KInTe₂ (I4/mcm) | r2SCAN+rVV10 | K_0 22 GPa
SrZnGa (Imm2) | DFT (r2SCAN) | spin polarization of the current (negative for minority spin) 0.00 % | lowest intraband plasma frequency over all polarization directions 3.02 eV | largest principal plasma frequency 3.76 eV | ρλ product 24.1 10⁻¹⁶ Ω m² | minimum ρλ over the transport axes 21.3 10⁻¹⁶ Ω m² | ρ_0λ along the worst transport axis 26.3 10⁻¹⁶ Ω m²
Ge₃AsP₂ (C2/m) | perturbation theory (r2SCAN) | high-frequency dielectric constant used as input to AMSET 9.7
CaCu3Sn4O12 (Im-3), start: r²SCAN | spin-polarised G₀W₀@r2SCAN (with r2SCAN+U's spin-orbit coupling added) | QP gap E_g (G0W0/r2SCAN, with spin-orbit interaction) 3.02 eV | CBM spin splitting (G0W0+SOC, r²SCAN starting point) 0.09 eV | energy of the lowest unoccupied d level above the conduction band minimum (G0W0 on r2SCAN, with SOC) 0.67 eV
AgMgGaSe₃ (I4̄2d) | r2SCAN+rVV10 | enthalpy of formation -0.82 eV/atom
CaMgF₄ (C2/c) | r2SCAN, of the electrons alone, at long wavelengths | optical birefringence 0.017 | refr. index 1.442
HfZr2O (C2/c) | r2SCAN+rVV10 | theoretical density 8.92 g/cm³ | signed distance to the hull of all other phases (positive above) 7 meV/atom | cohesive energy 6.91 eV/atom | D(E_F) 0.30 per eV per atom
Bi6O8S (R-3) | r2SCANh | calculated energy band gap 2.99 eV
ScB₃O₆ (Ibam) | DD-r2SCANH | excess of the smallest direct bandgap over the fundamental bandgap at the DD-r2SCANH level 0.00 eV
Y₂Cu₂Sn (P4/mbm) | MS2 | enthalpy of formation -0.49 eV/atom
Sr₄In₂N (I4₁/amd) | DFT (r2SCAN) | atomic volume 30.0 Å3/atom
olivine lithium iron arsenate (Pnma) | r2SCAN+U | K_0 90 GPa
Sr3Al3TaSi2O14 (P321) | G₀W₀@r2SCAN, with spin-orbit coupling where it matters, averaged at 300 K, over all directions | average hole effective mass (G0W0) 2.81 m0
Ba₃GaSbO₇ (I4mm) | hybrid DFT (HSE06) | calculated direct band gap 3.28 eV | theoretical density 6.61 g/cm³ | signed distance to the hull of all other phases (positive above) 50 meV/atom
Ba₅YO₆ (C2/m) | DFT (r2SCAN) | 633 nm reflectivity contrast between light polarizations 1 points
cadmium tin phosphide chalcopyrite | DFT (r2SCAN) | proportion of the positive part of the thermal expansion coefficient α at 300 K cancelled by phonons with Grüneisen parameter γ < 0, from the r2SCAN functional 15 % | fully quasi-harmonic mean linear thermal expansivity at T = 300 K computed with r2SCAN 5.6 ×10⁻⁶ K⁻¹ | r2SCAN linear thermal expansion coefficient (LTEC) along the direction of maximum expansion at 300 K 6.2 ×10⁻⁶ K⁻¹ | min. directional CLTE (r2SCAN, 300 K) 4.2 ×10⁻⁶ K⁻¹ | coefficient of linear thermal expansion α along the lowest-expansion axis (300 K, r²SCAN) 4.2 ×10⁻⁶ K⁻¹
ScMn₆Ge₆ (P6/mmm) | DFT (r2SCAN) | theoretical density 7.32 g/cm³ | signed distance to the hull of all other phases (positive above) 3 meV/atom | cohesive energy 3.88 eV/atom | D(E_F) 0.23 per eV per atom
holmium(III) telluride (Fddd) | hybrid DFT (HSE06) | HSE06 lattice thermal conductivity in the a direction at 300 K from the phonon BTE 1.97 W/m·K | phononic thermal conductivity κ_ph parallel to the crystallographic b axis at 300 K from the BTE at the HSE06 level 2.25 W/m·K | lattice part of the thermal conductivity parallel to c at 300 K (Boltzmann transport theory, HSE06 hybrid DFT) 2.04 W/m·K | Λ_50 at 300 K (phonon BTE, HSE06) 67.5 nm | κ_L,avg (300 K, isotopically pure, BTE, HSE06) 2.09 W/m·K | τ_4ph⁻¹/τ_tot⁻¹ for heat-carrying phonons at T = 300 K (HSE06, Boltzmann equation) 5.5 %
Mg₇Pt₂Au₂ (Imm2) | DFT (r2SCAN) | atomic volume 18.2 Å3/atom
Sr₂Cu₂ThSe₅ (C2/m) | r2SCAN+rVV10 | theoretical density 6.26 g/cm³ | signed distance to the hull of all other phases (positive above) 7 meV/atom | cohesive energy 4.82 eV/atom
Hf₂CoIn (P4/mmm) | DFT (r2SCAN) | lowest intraband plasma frequency over all polarization directions 3.73 eV | largest principal plasma frequency 4.26 eV | plasma frequency along the a axis 3.73 eV | Drude plasma frequency for E ∥ b 3.73 eV | ω_p (E ∥ c) 4.26 eV | √⟨v_F²⟩ 4.28 10⁵ m/s
MgCrO4 (Cmcm) | HSE06+D3 | calculated energy band gap 3.95 eV
CaBi₄O₉ (P2/c) | strained cells' stresses (r2SCAN) | longitudinal modulus M passed to AMSET 138 GPa
Ca₄MgSn₃ (I4/mcm) | r2SCAN+rVV10 | spectral width of the hyperbolic region 0.07 eV | C* (CIE L*C*h) 4 | L* 75.9 | a* (redness/greenness) -4 | b* value 1 | smallest principal plasma frequency ħω_p 1.93 eV